Computed values

Task: estimate the HSE06@PBE result for ordered AlSe0.5S0.5 in P-6m2.
Answer: calculated energy gap 1.94 eV

Q: What does rVV10 give for C7Ge5 in P3m1 (-3% isotropic strain within the (0001) plane)?
A: The N(E) within ~0.4 eV of EF is 0.145 states/eV per atom, the E_strain is 27.01 meV/atom and the average in-plane stress (σxx + σyy)/2 (tensile > 0) is -12.59 GPa.

Q: What does PBEsol give for GeSiTi in Fdd2 (-0.8% isotropic strain within the (001) plane)?
A: The lattice parameter a is 4.844 Å, the cell parameter along the b axis is 8.561 Å, the lattice parameter c is 8.368 Å, the mass density is 5.688 g cm⁻³, the mean nearest-neighbour distance is 2.553 Å and the minimum distance from Ge to its nearest neighbors is 2.555 Å.

Q: What does PBEsol give for O6Pb2SnZr in R3m?
A: The average volume per atom is 14.2 Å³/atom.

Q: What does PBE give for a 2D sheet of S4VW (biaxially strained in plane by -1.5%)?
A: The mean nearest-neighbour distance is 2.362 Å, the vertical distance between the top and bottom atoms is 3.080 Å, the minimum distance from V to its nearest neighbors is 2.345 Å and the longest V–X distance (X = first-shell neighbor) is 2.377 Å.

Q: What does PBEsol give for As2Cd in I4122?
A: The average volume per atom is 24.7 Å³/atom.

Task: estimate the MACE-MPA-0 (machine-learned potential) result for ordered NiS0.5Se0.5 in R-3m.
Answer: polycrystalline shear modulus in the Voigt-Reuss-Hill approximation 41.24 GPa, modulus of elasticity (Hill average) 110.2 GPa, c11 176.3 GPa, c12 84.88 GPa, c13 88.14 GPa and c33 138.2 GPa

Q: What does PET-OMat-S (machine-learned potential) give for MgSSeSn in Pmm2?
A: The average volume per atom is 24.6 Å³/atom.

Task: estimate the B3LYP result for In3GaTe2Se2 in P3m1.
Answer: calculated smallest direct gap 1.004 eV

Task: estimate the r²SCAN result for rutile (O2Ti) (+2.4% isotropic strain within the (110) plane).
Answer: direction-averaged hole mass mh (harmonic mean) 2.598 m0
Experiment gives unstrained O2Ti (anatase, I41/amd) a hole mass of 0.8 m_e (298 K).

Task: estimate the PBE result for a 2D sheet of In4SSeTe2 (uniaxial Δa/a0 = +1.5%, with a the shortest lattice vector) (remark: doubtful).
Answer: ionization energy 5.32 eV

Task: estimate the MACE-MPA-0 (machine-learned potential) result for ordered Ge0.125Si0.875 in Pm.
Answer: heat of formation 0.00 eV/atom

Task: estimate the PET-MAD-S 1.6 (machine-learned potential) result for GaInO3 in R32 ((0001) in-plane biaxial strain of +2%, no out-of-plane cell relaxation).
Answer: E_strain 13.48 meV/atom and average in-plane stress (σxx + σyy)/2 (tensile > 0) 9.264 GPa

Q: What does LDA give for CCrNTi in Cm?
A: The N(E) within ~0.4 eV of EF is 0.538 states/eV per atom and the maximum atom-resolved spin moment is 1.415 μ_B.

Q: What does revPBE give for CNTiV in R3m?
A: The average volume per atom is 9.5 Å³/atom.

Task: estimate the PBE+U result for In2LuY in Fm-3m.
Answer: N(E) within ~0.2 eV of EF 0.609 states/eV per atom and average Fermi velocity 4.427 10⁵ m/s